Simulation summary

At the DFT (r2SCAN) level, BaRuIrAs2 (space group I-4m2, tetragonal) shows a cell volume per atom of 22 A^3/atom.
At the r²SCAN+U level, KUO3 (space group Pm-3m, cubic) shows a cell volume per atom of 16 A^3/atom.
At the DFT (r2SCAN) level, Np2Rh3Pt3 (space group Pmmm, orthorhombic) shows a cell volume per atom of 17 A^3/atom.
According to DFT (r2SCAN), V4ZnGaC2 (space group P-6m2) has a cell volume per atom of 12 A^3/atom.
According to DFT (r2SCAN), ScPd6Si4 (space group P-6m2, hexagonal) has a cell volume per atom of 15 A^3/atom.
At the DFT (r2SCAN) level, Y6ON5 (space group C2/m, monoclinic) shows a cell volume per atom of 14 A^3/atom.
At the DFT (r2SCAN) level, KNb13O33 (space group C2/m, monoclinic) shows a cell volume per atom of 14 A^3/atom.
At the DFT (r2SCAN) level, Cu3AuSn (space group P2_13, cubic) shows a cell volume per atom of 16 A^3/atom.